Crystal & System & Method & Remark & C_Q(¹⁷O) [MHz] \\
\hline
InGaZnO$_{4}$ in the amorphous phase & O atom (bonded to 2 In, 1 Ga and 1 Zn; 3.85 Å from the defect) at interstitial H (charge +1; as a hydroxyl; nearest metals Zn at 2.3 Å, Zn at 2.4 Å, Zn at 2.5 Å, In at 2.5 Å and In at 2.7 Å) & LAK on r²SCAN geometries & such values missed their lab check; a learned potential made the glass & -1.60 \\